Calculated properties

crystal & symmetry & method & result \\
\hline
monoclinic B2 Fe1 O6 Sn2 & C2/m, monoclinic & r2SCAN+U+rVV10 & mean Bader basin volume (Fe) 10.0 Å³; mean Bader basin volume (Sn) 22.6 Å³; mean Bader basin volume (B) 1.5 Å³; mean Bader basin volume (O) 13.8 Å³ \\
monoclinic Ba3 Mg7 Zn4 & C2/m, monoclinic & r2SCAN & unscreened plasma energy of free electrons 2.87 eV; least unscreened plasma energy over polarisations 2.37 eV; lowest plasmon 10.03 eV; plasmonic quality −ε1/ε2 at 633 nm 0.86; sunlight absorbed by an opaque piece 31 %; daylight through a 10 nm film 32 % \\